Neutral interstitial selenium in ordered Hf<sub>0.25</sub>Zr<sub>0.75</sub>S<sub>1.5</sub>Se<sub>0.5</sub> (space group P1, No. 1) (24-atom host supercell, chemical potentials taken from the elemental phases) was studied in r2SCAN+D3(BJ)-ATM (remark: doubtful: it includes the strain energy of another functional's geometry), where its E<sub>f</sub> equals 1.64 eV.
Substitutional silicon on the phosphorus site in RbAlPH (space group P6<sub>3</sub>mc, No. 186) (substitution level 1/18) was studied in DFT-HSE06, where its cell length a equals 3.988 Å, its c equals 12.73 Å, its average of the 3 shortest interatomic distances from the doping site equals 2.474 Å and its relative change in volume per atom equals 0.660 %.
Within SOGGA, a neutral ruthenium vacancy in Ru<sub>2</sub>PtAl<sub>3</sub> (space group Cmmm, No. 65) (24-atom supercell) is found to have an average DOS within approximately ±0.4 eV of the Fermi level of 0.325 states/eV per atom.
Within DFT (LDA), substitutional bismuth on the tellurium site in Ag<sub>2</sub>ZnGeTe<sub>4</sub> (space group I-42m, No. 121) (substitution level 1/16) is found to have an average DOS within approximately ±0.4 eV of the Fermi level of 0.274 states/eV per atom.
Within DFT-r2SCAN, the (1 1 0) surface of Sc<sub>3</sub>Zn<sub>2</sub>In (space group P4/mmm, No. 123) (11.7 Å thick) is found to have an average DOS within approximately ±0.2 eV of the Fermi level of 0.870 states/eV per atom.
Substitutional gold on the tin site in Sn<sub>2</sub>ZrF<sub>8</sub> (space group C2/m, No. 12) (substitution level 1/6) was studied in DFT-PBEsol (remark: doubtful: it includes the strain energy of another functional's geometry), where its energy of substitution equals 5.36 eV.
A film with its surfaces parallel to the (110) planes of Pd<sub>3</sub>Te (with a thickness of about 14 Å) was studied in DFT-r2SCAN, where its average DOS within approximately ±0.2 eV of the Fermi level equals 0.395 states/eV per atom.
Within r2SCAN+rVV10, substitutional aluminum on the gallium site (4-fold site) in SrFeGa<sub>4</sub> (space group Pmma, No. 51) (substitution level 1/16) is found to have an average DOS within approximately ±0.4 eV of the Fermi level of 0.408 states/eV per atom, an electron spin polarization in an energy window around E<sub>F</sub> of -36.49 % and a maximum atom-resolved spin moment of 1.919 μB.
Within mBEEF, the (010) surface of AgInZrTe3 (space group P21/m) (8.2 Å film) (remark: doubtful: it includes the strain energy of another functional's geometry) is found to have a surface energy of 0.25 J/m2.
The (1 1 0) surface of TiGeO<sub>4</sub> (space group C2/m, No. 12) (3.5 Å thick) was studied in HISS, where its IP equals 9.69 eV.
The (1 1 0) surface of MoNiAu<sub>2</sub> (space group P4mm, No. 99) (7.8 Å thick) was studied in DFT-HSE06, where its average DOS within approximately ±0.2 eV of the Fermi level equals 0.421 states/eV per atom.
Within HSE12+SOC, the (0 1 0) surface of SrInClBr<sub>2</sub> (space group P2<sub>1</sub>/m, No. 11) (7.1 Å thick) is found to have a computed energy gap of 4.42 eV.